Simulation summary

Within r2SCAN, a gold substitutional on strontium in cubic perovskite SrTiO3 is found to have a distance from the Au atom to its nearest neighbour, O (charge +3) of 2.02 Å, a displacement of the Au atom from the lattice site (charge +3) of 0.65 Å, a distance from the Au atom to its nearest neighbour, O (charge +2) of 2.04 Å, a displacement of the Au atom from the lattice site (charge +2) of 0.90 Å, a distance from the Au atom to its nearest neighbour, O (charge +1) of 2.00 Å and a displacement of the Au atom from the lattice site (charge +1) of 1.39 Å.
The gold interstitial in ordered inverse spinel Zn2SnO4 (P4122, tetragonal) was studied in HSE06 (remark: the guest may have taken a host atom's site; this charge state isn't settled), where its distance from the Au atom to its nearest neighbour, O (charge +5) equals 1.97 Å, its distance from the Au atom to its nearest neighbour, O (charge +4) equals 1.99 Å and its distance from the Au atom to its nearest neighbour, O (charge +3) equals 1.99 Å.